crystal & symmetry & theory & result & measured \\
\hline
praseodymium pyrosilicate & P2$_{1}$/c & HSE06 & density ρ 4.80 g/cm^3; energy above the lowest-energy combination of other phases -38 meV/atom & density = 4.86 g/cm³ (type G (pseudo-orthorhombic, P21/n), powder, 293 K, pycnometer) \\
phenacite-type dilithium molybdate & - & r2SCAN & density ρ 3.07 g/cm^3; energy above the lowest-energy combination of other phases -61 meV/atom; E$_{coh}$ per atom 5.20 eV atom⁻¹ & density = 3.03 g/cm³ (single crystal) \\
In2 Mg1 N4 Sn1 & I$\bar{4}$2m & r2SCAN & density ρ 6.03 g/cm^3; energy above the lowest-energy combination of other phases 19 meV/atom; E$_{coh}$ per atom 3.89 eV atom⁻¹ & - \\
Ta8Fe & R-3 & r2SCAN & density ρ 16.06 g/cm^3; energy above the lowest-energy combination of other phases 76 meV/atom; E$_{coh}$ per atom 7.54 eV atom⁻¹; total DOS at the Fermi energy 1.05 per eV per atom & - \\
Ca2BeN2 & I4/mmm & r2SCAN & density ρ 2.69 g/cm^3; energy above the lowest-energy combination of other phases -31 meV/atom; E$_{coh}$ per atom 4.65 eV atom⁻¹ & - \\
HgZn3Se4 & Pmn21 & r2SCAN+rVV10 & density ρ 6.19 g/cm^3; energy above the lowest-energy combination of other phases 15 meV/atom; E$_{coh}$ per atom 2.74 eV atom⁻¹ & - \\
Mo1 Nb1 O4 & Cmmm & r2SCAN+U+rVV10 & density ρ 5.89 g/cm^3; energy above the lowest-energy combination of other phases 14 meV/atom & - \\
C2 W1 Y1 & Pnma & r2SCAN & density ρ 9.46 g/cm^3; E$_{coh}$ per atom 7.21 eV atom⁻¹; total DOS at the Fermi energy 0.283 per eV per atom & - \\